compound	space group	system	theory	remark	surface energy [J/m²]
(101̄0)-oriented AlCaPt surface	P6̄2m	5.9-Å-thick slab	PBEsol	-	1.1
LaNi4Si2	I4/mcm	(101) surface, 10.3 Å film	HSE06	doubtful: it includes the strain energy of another functional's geometry	1.5
(100)-oriented InPd₂ surface	Pnma	5.6-Å-thick slab	r2SCAN	-	1.3
(100)-oriented Pd₁₃Sn₂ surface	P1̄	9.0-Å-thick slab	HSEsol	doubtful: it includes the strain energy of another functional's geometry	1.7
(110)-oriented Ge₃Y surface	Cmcm	11.8-Å-thick slab	MACE-MPA-0 (machine-learned potential)	-	1.1
(110)-oriented AlRu₃Ta₄ surface	P4/mmm	8.5-Å-thick slab	HSE06	doubtful: it includes the strain energy of another functional's geometry	2.1
YTaO4	Pmn21	(100) surface, 8.9 Å film	vdW-DF3-opt2	doubtful: it includes the strain energy of another functional's geometry	1.3
(100)-oriented Ga₂IrRuSr surface	I4̄m2	6.4-Å-thick slab	HSE03	doubtful: it includes the strain energy of another functional's geometry	1.5
(001)-oriented MoNb₁₀ surface	C2/m	6.2-Å-thick slab	SG4	doubtful: it includes the strain energy of another functional's geometry	2.8
(010)-oriented Al₂AuTi₃ surface	Cmmm	5.9-Å-thick slab	MS-PBEl	doubtful: it includes the strain energy of another functional's geometry	1.9
(100)-oriented BaCrS₂ surface	P4/nmm	9.1-Å-thick slab	SevenNet-l3i5 (machine-learned potential)	-	0.4
(100)-oriented Ag₂AuIn surface	I4/mmm	8.2-Å-thick slab	PET-OMat-S (machine-learned potential)	-	0.8